1. hexagonal lanthanum(III) oxide, Zr_La-N_O, charge +3, spin 1/2, on the O site with 4 La at a mean 2.39 Å, about C1 symmetry, nucleus: La with 7 O at 2.31 to 2.94 Å and 1 N at 2.70 Å, 2.7 Å from the atom with the most spin: DD-PBE0 on HSE06 geometries (remark: the isotropic part lacks core polarization) A_iso(¹³⁹La) 31.0 MHz, anisotropic ¹³⁹La hyperfine coupling constant b (A∥ = a + 2b) 14.1 MHz